Simulation summary

Crystal, Space group, Case, Method, Remark, Result
Ta₃NbIr₈ intermetallic, P3m1, constrained to the Ta₃NbCo₈ lattice, LAK, -, electronic density of states near the Fermi level (within about 0.4 eV) 0.690 states/eV per atom
Pd3Ni4Ge4Si, I4mm, +2% biaxial strain in the (001) plane, r²SCAN, -, electronic density of states near the Fermi level (within about 0.4 eV) 0.405 states/eV per atom; E_strain 6.849 meV per atom; half-trace of the in-plane stress tensor (compression negative) 3.992 GPa
niobium titanium oxide Nb₃TiO₈, Cmmm, -, r²SCAN, -, electronic density of states near the Fermi level (within about 0.4 eV) 0.373 states/eV per atom
Hf3Al3C5, P63/mmc, at 6 GPa, GGA-PBEsol, -, electronic density of states near the Fermi level (within about 0.4 eV) 0.082 states/eV per atom
iron nickel oxide FeNiO₂, Fd-3m, -, r²SCAN, not the ground state, electronic density of states near the Fermi level (within about 0.4 eV) 0.610 states/eV per atom; spin polarization P close to the Fermi level -99.90 %; largest single-site spin moment (m_max) 3.703 Bohr magnetons
ZrPt3Se5Te3, P3m1, -, PBE+D3(BJ), -, electronic density of states near the Fermi level (within about 0.4 eV) 0.337 states/eV per atom
hafnium vanadium tantalum nitride HfV₂TaN₄, P3m1, -, GGA-PBE, -, electronic density of states near the Fermi level (within about 0.4 eV) 0.406 states/eV per atom
indium copper oxide InCuO, Cmme, -, GGA-PBEsol, -, electronic density of states near the Fermi level (within about 0.4 eV) 0.179 states/eV per atom
Ga5SbAs6, P3m1, -, PW91, -, electronic density of states near the Fermi level (within about 0.4 eV) 0.267 states/eV per atom
VGe₂Sb, P3m1, at a pressure of 4 GPa, optB88-vdW, -, electronic density of states near the Fermi level (within about 0.4 eV) 0.666 states/eV per atom
TiVO4, P-421m, +1.5% uniaxial strain along [110], GGA-PBEsol, -, electronic density of states near the Fermi level (within about 0.4 eV) 0.389 states/eV per atom; spin polarization P close to the Fermi level 80.84 %; largest single-site spin moment (m_max) 0.783 Bohr magnetons; E_strain 2.499 meV per atom; uniaxial stress (tension positive) 5.410 GPa
Hf₂S₂TeSe, P3m1, -, PBE+D3(BJ), -, electronic density of states near the Fermi level (within about 0.4 eV) 0.167 states/eV per atom
hafnium tungsten selenide HfW₃Se₈, P1, -, GGA-PBE, -, electronic density of states near the Fermi level (within about 0.4 eV) 0.518 states/eV per atom
zirconium tungsten oxide ZrW₃O₈, P-4m2, -, GGA-PBE, doubtful, electronic density of states near the Fermi level (within about 0.4 eV) 0.407 states/eV per atom
vanadium niobium molybdenum oxide VNbMo₂O₁₀, P4mm, "[001], [100] shear strain component = +2.4%", r²SCAN, -, electronic density of states near the Fermi level (within about 0.4 eV) 0.202 states/eV per atom; spin polarization P close to the Fermi level -27.71 %; largest single-site spin moment (m_max) 0.800 Bohr magnetons
zirconium titanium silicide ZrTiSi₄, Pmmn, -, GGA-PBE, -, electronic density of states near the Fermi level (within about 0.4 eV) 0.274 states/eV per atom
W₃TaS₄Se₄, P-6m2, constrained to the W₃VS₄Se₄ lattice, PBE+D3(BJ), doubtful, electronic density of states near the Fermi level (within about 0.4 eV) 0.213 states/eV per atom
manganese nickel antimonide MnNiSb₆, C2/m, -, DFT-LDA, -, electronic density of states near the Fermi level (within about 0.4 eV) 0.462 states/eV per atom; spin polarization P close to the Fermi level -57.70 %; largest single-site spin moment (m_max) 1.189 Bohr magnetons
lithium magnesium manganese oxide LiMg₂Mn₃O₈, R3m, -, GGA-PBEsol, -, electronic density of states near the Fermi level (within about 0.4 eV) 0.223 states/eV per atom; spin polarization P close to the Fermi level -85.76 %; largest single-site spin moment (m_max) 2.493 Bohr magnetons
Sn₂SSe₂Te, P-3m1, -, PBE+D3(BJ), -, electronic density of states near the Fermi level (within about 0.4 eV) 0.489 states/eV per atom
vanadium tungsten niobium sulfide VW₂NbS₈, Pmm2, -, r2SCAN+rVV10, -, electronic density of states near the Fermi level (within about 0.4 eV) 0.175 states/eV per atom; spin polarization P close to the Fermi level -33.16 %
Ru₃PtNi₈ intermetallic, C2/m, -, GGA-PBEsol, -, electronic density of states near the Fermi level (within about 0.4 eV) 1.746 states/eV per atom
palladium selenide PdSe, P4₂/m, under uniaxial strain of -2.4% in the [110] direction, GGA-PBEsol, -, electronic density of states near the Fermi level (within about 0.4 eV) 0.227 states/eV per atom; E_strain 2.460 meV per atom; uniaxial stress (tension positive) -1.594 GPa
W3VS6Se2, Imm2, -, rev-vdW-DF2, doubtful, electronic density of states near the Fermi level (within about 0.4 eV) 0.260 states/eV per atom
niobium tin sulfide Nb₃SnS₈, Imm2, -, PBE+D3(BJ), doubtful, electronic density of states near the Fermi level (within about 0.4 eV) 0.561 states/eV per atom
AlB₅N₄Sb₂, P3m1, -, rVV10, -, electronic density of states near the Fermi level (within about 0.4 eV) 0.371 states/eV per atom
tungsten titanium molybdenum selenide W₂TiMoSe₈, Pmm2, at a pressure of 1.5 GPa, r²SCAN, -, electronic density of states near the Fermi level (within about 0.4 eV) 0.247 states/eV per atom
titanium hafnium niobium sulfide TiHf₂NbS₈, Cmm2, -, r²SCAN, -, electronic density of states near the Fermi level (within about 0.4 eV) 0.429 states/eV per atom
PbVO3, P4mm, no spin, SCAN, -, electronic density of states near the Fermi level (within about 0.4 eV) 0.359 states/eV per atom
ZrTaNb4N6, C2/m, -, r2SCAN+rVV10, -, electronic density of states near the Fermi level (within about 0.4 eV) 0.291 states/eV per atom
Hf₃CN₂, C2/m, -, GGA-PBEsol, -, electronic density of states near the Fermi level (within about 0.4 eV) 0.244 states/eV per atom
HgBi₂ intermetallic, P2₁/c, constrained to the RhBi₂ lattice, GGA-PBE, -, electronic density of states near the Fermi level (within about 0.4 eV) 0.482 states/eV per atom